Formula	Space group	Case	Method	Remark	Result
Y2Rh3Au	#166	Ni_Au, 1 of 4 replaced	r2SCAN+rVV10	-	electronic DOS in a window of about ±0.4 eV centered on the Fermi energy 0.724 states/eV per atom
ordered PtS0.25SeTe0.75	#6	neutral Pt_Se (site 1 of 4), relative to the pure elements, supercell of 24 atoms	HSE06	doubtful: it includes the strain energy of another functional's geometry	ΔEf 0.99 eV
Pb3O4	#55	-	HSE06	-	theoretical min. direct gap 2.644 eV
TaTi6Nb5Al12	#107	-	BEEF-vdW	-	electronic DOS in a window of about ±0.4 eV centered on the Fermi energy 0.704 states/eV per atom
Hf3C2Sn MAX phase	-	neutral V_Sn, relative to the pure elements, supercell of 36 atoms	HSE06	doubtful: it includes the strain energy of another functional's geometry	ΔEf 2.71 eV
Pd3Sb2S2	#199	neutral B_i, relative to the pure elements, supercell of 28 atoms	HSE06	doubtful: it includes the strain energy of another functional's geometry	ΔEf 1.81 eV
TiSi4TaC6	#156	P_Si (site 1 of 4), 1 of 16 replaced	PBEsol	-	substitution energy E_sub 0.58 eV
HfIr2Zn	#225	(110) face, thickness t = 11.0 Å	HSE06	-	WF 4.61 eV
TaAlCo2Cu2	Imm2	-	EAM (force field)	-	θD from elastic constants 341.1 K
Mg2La3Pt2AuIn	#38	neutral Mg_In, 36-atom supercell	r2SCAN	-	average outward relaxation of the first-neighbor shell around the defect -0.007 angstrom; maximum displacement of a host atom from its unrelaxed position 0.080 angstrom
Zr3FeCu	C2/m	(100) surface, 11.8 Å film	HSE03	-	theoretical energy band gap 0.00 eV
ordered Sr0.5Ca1.5Si	#26	-	PBEsol	-	ΔEf -0.47 eV/atom
tetragonal ZnV2O4	-	Sn_V, 1 of 8 replaced	r2SCAN	doubtful: the run may have ended in a false, metastable or unconverged electronic or spin state	substitution energy E_sub 2.97 eV
MgHf4Zn5	P4/mmm	-	r2SCAN	-	ΔEf -0.18 eV/atom
ordered In0.25Ga0.75P0.5As0.5	#160	neutral Ga_P (site 3 of 4), 48-atom supercell	PBE0	doubtful: the moment doesn't fit the electron count, so bands are partly filled on this k-mesh	theoretical maximum bandgap in the neighbourhood of the Fermi energy 0.581 eV; theoretical highest occupied to lowest unoccupied eigenvalue gap 0.000 eV; total spin moment ms of the cell 1 μB; max. atomic spin moment ms 0.140 μB
PdTa2Te6	#12	two-dimensional (2D) nanosheet, 1-layer	rVV10	-	ΔEf -0.14 eV/atom
IrAsTe	#14	(010) face, thickness t = 12.3 Å	LDA	-	valence band maximum below the vacuum level 4.94 eV
ordered CdGa4Sb4Te0.5S0.5	#6	-	SG4	-	atomic volume 28.5 A^3/atom
ordered Mg0.5Zn0.5Ag	#225	Ga_Mg, 1 of 8 replaced	LDA	-	electronic DOS in a window of about ±0.4 eV centered on the Fermi energy 0.260 states/eV per atom
V5Ga2C3	#166	neutral Vac_V (site 3 of 3), relative to the pure elements, supercell of 40 atoms	r2SCAN	-	ΔEf 3.04 eV
Cd3ZnSe4	Amm2	neutral Zn vacancy, 32-atom cell, from the pure elements	HSE06	doubtful: it includes the strain energy of another functional's geometry	ΔEf 4.49 eV
Fe4NiAl5	#123	(110) face, thickness t = 4.0 Å	HSE06	doubtful: it includes the strain energy of another functional's geometry	E_surf 1.00 J/m²
Ni6Ga8Al	#148	(10-11) face, thickness t = 11.1 Å	HISS	doubtful: it includes the strain energy of another functional's geometry	E_surf 1.86 J/m²
Hg2Zn4S2TeSe3	#8	-	Stillinger-Weber (force field)	-	G_VRH 27.75 GPa; VRH Young's modulus 73.62 GPa; highest Γ-point phonon frequency of the simulation cell 420.0 cm^-1; formation energy referenced to the P3m1 phases of HgZn2SSe2 and HgZn2STe2 3.41 meV/atom; Poisson's ratio from the Hill-averaged bulk and shear moduli 0.327; vL (polycrystal) 4.172 km s⁻¹